Formula, Method, Remark, Result
CH₃CCHC(CH₂)O/NiSi₂(111) (Si-terminated), rev-vdW-DF2, -, shortest bond from adsorbate C to surface Si 1.87 Å; shortest bond from adsorbate C to surface Ni 2.12 Å; shortest bond from adsorbate O to surface Si 1.68 Å; longest C-C bond length within the adsorbate 1.54 Å; C-O bond length within the adsorbate 1.46 Å
CH3CHC adsorbed on Si-terminated tetragonal MoSi2(112), rev-vdW-DF2, the surface itself rearranges, shortest bond from adsorbate C to surface Si 1.86 Å; shortest bond from adsorbate C to surface Mo 2.28 Å; longest C-C bond length within the adsorbate 1.51 Å; C-H bond length within the adsorbate 1.10 Å
adsorbed CCN on the Ru/Si-terminated (110) surface of CsCl-type RuSi, rev-vdW-DF2, -, shortest bond from adsorbate C to surface Si 1.83 Å; shortest bond from adsorbate C to surface Ru 2.10 Å; C-C bond length within the adsorbate 1.39 Å; C-N bond length within the adsorbate 1.17 Å
CH₂C/Mo₅Si₃(110) (Si-terminated), rev-vdW-DF2, -, shortest bond from adsorbate C to surface Si 1.86 Å; shortest bond from adsorbate C to surface Mo 2.28 Å; C-C bond length within the adsorbate 1.41 Å; C-H bond length within the adsorbate 1.09 Å
CCHCHCHC adsorbed on Sc/Si-terminated ScSi(010) (axes c < a < b), rev-vdW-DF2, -, shortest bond from adsorbate C to surface Si 1.99 Å; shortest bond from adsorbate C to surface Sc 2.11 Å; longest C-C bond length within the adsorbate 1.44 Å; longest C-H bond length within the adsorbate 1.11 Å
Si-terminated C49-TiSi₂(021) slab (cell edges a < c < b) with adsorbed CHCHCHCHCH, rev-vdW-DF2, -, shortest bond from adsorbate C to surface Si 1.87 Å; shortest bond from adsorbate C to surface Ti 2.37 Å; longest C-C bond length within the adsorbate 1.42 Å
CH3CCC adsorbed on Co/Si-terminated CoSi2(110), rev-vdW-DF2, -, shortest bond from adsorbate C to surface Si 1.89 Å; shortest bond from adsorbate C to surface Co 1.97 Å; longest C-C bond length within the adsorbate 1.52 Å; C-H bond length within the adsorbate 1.10 Å
CH3CH2CH adsorbed on Si-terminated IrSi(011) (axes b < a < c), rev-vdW-DF2, -, shortest bond from adsorbate C to surface Si 1.85 Å; shortest bond from adsorbate C to surface Ir 2.21 Å; longest C-H bond length within the adsorbate 1.11 Å; longest C-C bond length within the adsorbate 1.53 Å